compound & symmetry & case & functional & result \\
\hline
Ba3Zr2O7 & I4/mmm & no spin & r2SCAN+rVV10 & density 6.14 g/cm³; cohesive energy 6.76 eV/atom \\
Ga2 Se5 & C2/m, no. 12 & - & r2SCAN+D4 & computed band gap 1.44 eV \\